DFT results

| crystal | symmetry | functional | result |
|---|---|---|---|
| Sc₂CuAgTe₄ | Ima2 | HSE | volume 26 Å³/atom |
| trigonal SiBi<sub>4</sub>Se<sub>7</sub> | P-3m1, No. 164 | mTASK | mean electron mass 0.22 m_e |